OH-terminated amorphous SiO2 (4.1 OH/nm²), reaction O-H* + SiH3(NMe2) → O-SiH3* + HNMe2 (first ligand exchange), 1.45 nm² cell
functional: rev-vdW-DF2//r²SCAN+rVV10
remark: not checked against measurements; one patch of a glass that a learned potential made
adsorption energy before reaction, E(adsorbed) − E(separated): -0.82 eV
net reaction energy including product desorption, from separated reactants to separated products: -0.53 eV
overall reaction energy at the best site found, separated reactants to separated products: -0.69 eV
energy change from separated reactants to products still adsorbed on the surface: -1.13 eV
E_des of the gaseous product: 0.60 eV

F-terminated Si(100)-(2×1), one F per dimer atom, etch step (*Ge)(*Si)SiF2 + HF(g) → (*Si)SiF3 + *GeH (HF breaking the Si-Ge back bond; once the site has reacted with 1 F2; Ge in place of one of the site's Si neighbours), 1.18 nm² cell
functional: ωB97M-V//r²SCAN+rVV10
remark: not checked against measurements
E_ads of the reactant prior to reaction (more negative = stronger binding): -0.35 eV
energy change from the separated reactants to the product: -1.16 eV

H-covered Si(001)-(2×1) whose reaction site has one Ge atom directly underneath, reaction PH3(g) + H* → PH2* + H2(g) (exchange with a surface group; the two bonds swap partners) at a surface Si atom, 2.36 nm² cell
functional: ωB97M-V//r²SCAN+rVV10
remark: not checked against measurements
adsorption energy before reaction, E(adsorbed) − E(separated): -0.28 eV
net reaction energy including product desorption, from separated reactants to separated products: -0.21 eV
energy change from separated reactants to products still adsorbed on the surface: -0.25 eV
E_des of the gaseous product: 0.05 eV